At the PBE0-D3(BJ)/SMD//B3LYP-D4 with no outer waters level, the aqueous conversion of [Ag(SO4)(H2O)3]⁻ (distorted tetrahedral, singlet, ligand bound by 1 sulfuryl O) to [Ag(SO4)(H2O)2]⁻ (T-shaped, singlet, ligand bound by 1 sulfuryl O) (balanced by liquid water; ligand, in any protonation state: sulfate) (remark: not checked against measurements; a structure keeps a stray imaginary mode) shows a standard-state Gibbs free energy change (25 °C) of -1.2 kJ/mol.